Simulation summary

Task: estimate the r2SCAN result for La2Be2O5 (C2/c).
Answer: D<sub>calc</sub> 6.07 g/cm3, E<sub>compound</sub> − E<sub>competing</sub> phases 10 meV per atom and cohesive energy of the solid 6.66 eV/atom
As measured, La2Be2O5 (C2/c) has a density of 6.061 g/cm³ (monoclinic, single crystal, X-ray density, X-ray diffraction).

Q: What does r²SCAN+rVV10 give for BiInSe2S (R3m)?
A: The D<sub>calc</sub> is 6.53 g/cm3, the E<sub>compound</sub> − E<sub>competing</sub> phases is 24 meV per atom and the cohesive energy of the solid is 3.30 eV/atom.

Task: estimate the PBEsol result for matlockite (PbClF) (P4/nmm, No. 129).
Answer: D<sub>calc</sub> 7.30 g/cm3
Experiment gives it a density of 7.12 g/cm³ (matlockite, measured specific gravity).

Q: What does r2SCAN give for intermetallic LiTiPt<sub>2</sub> (I4/mmm, No. 139)?
A: The D<sub>calc</sub> is 13.03 g/cm3, the E<sub>compound</sub> − E<sub>competing</sub> phases is -40 meV per atom, the cohesive energy of the solid is 5.33 eV/atom and the DOS(E<sub>F</sub>) is 0.35 per eV per atom.

Task: estimate the r²SCAN+rVV10 result for IrTeI (C2/m).
Answer: D<sub>calc</sub> 8.84 g/cm3, E<sub>compound</sub> − E<sub>competing</sub> phases 41 meV per atom and cohesive energy of the solid 4.07 eV/atom

Q: What does r²SCAN+rVV10 give for Li<sub>2</sub>Ti<sub>3</sub>S<sub>6</sub> (lithium titanium sulfide) (R-3, No. 148)?
A: The D<sub>calc</sub> is 3.12 g/cm3, the cohesive energy of the solid is 4.95 eV/atom and the DOS(E<sub>F</sub>) is 0.457 per eV per atom.

Q: What does r²SCAN+rVV10 give for ZnI<sub>2</sub> (zinc iodide) (I-42d, No. 122)?
A: The D<sub>calc</sub> is 4.89 g/cm3, the E<sub>compound</sub> − E<sub>competing</sub> phases is -167 meV per atom and the cohesive energy of the solid is 2.20 eV/atom.
When ZnI2 (I41/acd) is measured, the cohesive energy is 128.4 kcal/mol (298 K). When ZnI2 (hexagonal) is measured, the density is 4.7364 g/cm³ (298 K).

Q: What does r²SCAN+rVV10 give for HfRuSi (hafnium ruthenium silicide) (P-62m, No. 189)?
A: The D<sub>calc</sub> is 11.06 g/cm3, the E<sub>compound</sub> − E<sub>competing</sub> phases is 12 meV per atom, the cohesive energy of the solid is 7.06 eV/atom and the DOS(E<sub>F</sub>) is 0.38 per eV per atom.

Q: What does LDA give for intermetallic Ti<sub>3</sub>Mo<sub>3</sub>Ir<sub>2</sub> (R32, No. 155)?
A: The D<sub>calc</sub> is 11.52 g/cm3 and the DOS(E<sub>F</sub>) is 0.70 per eV per atom.

Q: What does r²SCAN+rVV10 give for As1 Br2 Ga3 Te2 (P3m1, No. 156)?
A: The D<sub>calc</sub> is 4.92 g/cm3, the E<sub>compound</sub> − E<sub>competing</sub> phases is 23 meV per atom and the cohesive energy of the solid is 3.11 eV/atom.

Task: estimate the r²SCAN+rVV10 result for La2Co2I (P63/mmc).
Answer: D<sub>calc</sub> 6.68 g/cm3, E<sub>compound</sub> − E<sub>competing</sub> phases -56 meV per atom, cohesive energy of the solid 4.58 eV/atom and DOS(E<sub>F</sub>) 0.61 per eV per atom

Q: What does r²SCAN+rVV10 give for Li2 O3 Te1 (C2/c, No. 15)?
A: The D<sub>calc</sub> is 3.99 g/cm3, the E<sub>compound</sub> − E<sub>competing</sub> phases is -25 meV per atom and the cohesive energy of the solid is 4.18 eV/atom.

Task: estimate the r2SCAN result for K2TeO3 (P-3).
Answer: D<sub>calc</sub> 3.49 g/cm3, E<sub>compound</sub> − E<sub>competing</sub> phases -104 meV per atom and cohesive energy of the solid 3.72 eV/atom

Q: What does r2SCAN give for Sm3WO6(BO3) (P63)?
A: The D<sub>calc</sub> is 7.48 g/cm3 and the E<sub>compound</sub> − E<sub>competing</sub> phases is -18 meV per atom.

Task: estimate the r²SCAN+rVV10 result for Ba2 Ca2 Sb2 Te1 (P2<sub>1</sub>2<sub>1</sub>2<sub>1</sub>, No. 19).
Answer: D<sub>calc</sub> 4.78 g/cm3, E<sub>compound</sub> − E<sub>competing</sub> phases 60 meV per atom and cohesive energy of the solid 3.88 eV/atom

Task: estimate the r²SCAN+rVV10 result for P2 Ra2 Se6 (R-3m, No. 166).
Answer: D<sub>calc</sub> 5.64 g/cm3, E<sub>compound</sub> − E<sub>competing</sub> phases 23 meV per atom and cohesive energy of the solid 3.83 eV/atom